[r²SCAN] cubic Y₂O₃, Bi incorporated on the Y sublattice (BiY), charge -2, on the Y site with 6 O at 2.25 to 2.33 Å: Bader charge of Y (mean over 3 atoms 3.4 Å from the defect's centre) = 2.16 e, Bader charge of Y (one atom 3.5 Å from the defect's centre) = 2.19 e, Bader charge of Y (mean over 2 atoms 3.6 Å from the defect's centre) = 2.19 e, Bader charge of Y (one atom 3.7 Å from the defect's centre) = 2.20 e, Bader charge of O (one atom 3.7 Å from the defect's centre) = -1.47 e, Bader charge of O (one atom 3.9 Å from the defect's centre) = -1.47 e
[r²SCAN] Cu (Fm-3m), Y on Cu's site: Bader charge of Y = 1.53 e, magnetic moment of Y = 0 μB, relaxation volume = 16.8 Å³, shortest Y-Cu distance = 2.68 Å
[r²SCAN] single Y impurity atom in glassy SiO₂ with 1 OH group to 6 Si, charge +3, mean over cells' lowest sites (remark: the glass is a bond-switching model): Bader charge of Y = 2.39 e, net spin moment = 0.0 μB
[r²SCAN] hafnium zirconium oxide HfZrO₄ (Pc), Y–Ta defect pair (YZr–TaHf), polar orthorhombic phase, Hf and Zr in alternate (001) planes, charge 0, atom: Y with 8 O at 2.19 to 3.05 Å, part of the defect: Bader charge of Y (ground state) = 2.25 e
[r²SCAN] cobalt silicide CoSi₂ (Fm3̄m), Y incorporated on the Si sublattice (YSi): Bader charge of Y = 1.44 e, magnetic moment of Y = 0 μB, relaxation volume = 16.6 Å³, shortest Y-Co distance = 2.47 Å, shortest Y-Si distance = 2.80 Å
[r²SCAN] RuSi (Pm-3m), Y migration by the vacancy mechanism, on Ru's site, paired with a vacancy of Ru: Bader charge of Y (at the transition state) = 1.47 e, magnetic moment of Y (at the transition state) = 0 μB, relaxation volume (at the transition state) = 19.1 Å³, shortest Y-Si distance (at the transition state) = 2.70 Å, shortest Y-Ru distance (at the transition state) = 2.78 Å
[r²SCAN] Y atom occupying an Hf site in amorphous Hf₄₁Si₁₁N₄₈, mean over sites (remark: a learned potential made the glass): Bader charge of Y = 1.86 e, Bader volume of Y = 13.3 Å³, magnetic moment of Y = 0 μB, distance from Y to its nearest atom = 2.25 Å
[r²SCAN] an extra Y atom in amorphous Ir45Ta55, relaxed from the largest voids, mean over sites (remark: a learned potential made the glass): Bader charge of Y (at the easiest hop's saddle) = 1.45 e, Bader volume of Y (at the easiest hop's saddle) = 14.0 Å³, magnetic moment of Y (at the easiest hop's saddle) = 0 μB, distance from Y to its nearest atom (at the easiest hop's saddle) = 2.64 Å
[r²SCAN] alpha-Al2O3 (R-3c), Y on Al's site next to Zr on Al's site, charge +1, atom: Y with 9 O at 2.05 to 2.99 Å, part of the defect: Bader charge of Y (ground state) = 2.17 e
[r²SCAN] aluminum nitride AlN, Y–C defect pair (YAl–CN), charge +3, atom: Y with 4 N at 2.15 to 2.95 Å and 1 C at 2.42 Å, part of the defect: Bader charge of Y (ground state) = 1.95 e